First-principles data

formula & system & functional & remark & ΔE‡ (from the adsorbed state) [eV] & transition-state energy referenced to the reactants at infinite separation [eV] \\
\hline
TiN(111), with a full layer of O in the places of the next N, and H on one O in three, carrying the product of O-H* + Ru(tmm)(CO)3 → O-Ru(CO)3(tmm·H)* & reaction Ru(CO)3(tmm·H)* + H2 → RuH(CO)3(tmm·H)* + H* (with that H on an atom that held the fragment), surface cell area 0.93 nm² & r2SCAN+rVV10 & not checked against measurements; from a constrained structure, not a true saddle; the precursor's own reaction is doubtful; the reference surface relaxed to a lower form & 0.61 & 0.51 \\